DFT results

Task: estimate the transition-state theory on rev-vdW-DF2//r2SCAN+rVV10 result for the reaction Ru(tmm)(CO)3 → Ru(tmm)(CO)2* + CO* (Ru(tmm)(CO)3 = tricarbonyl(trimethylenemethane)ruthenium) at a full inhibitor layer of C6H6 (bound by C6H6 → C6H6*; 2.5 per nm²), less one molecule per cell, on bare Ru(0001) (1.57 nm² cell, gas at 10 Pa) (remark: not checked against measurements; the product can fall back, so it assumes a further step that takes 1 s; with estimated vibrations).
Answer: log₁₀ of the net reaction rate per surface site (s⁻¹) at 150 °C, side reactions ignored 3.9, log₁₀ of the net reaction rate per surface site (s⁻¹) at 250 °C, side reactions ignored 3.3 and log₁₀ of the net reaction rate per surface site (s⁻¹) at 350 °C, side reactions ignored 2.8

Task: estimate the RPBE ΔSCF on r2SCAN+rVV10 geometries result for a C atom (bonded to 3 H and C; one of 2 alike) of gaseous isopropanol (iPrOH) (free gas-phase molecule).
Answer: C 1s binding energy (referenced to the vacuum level, calibrated to one measured line) 290.53 eV and shift in C 1s core ionisation energy relative to carbon attached to 4 H in CH4 gas -0.31 eV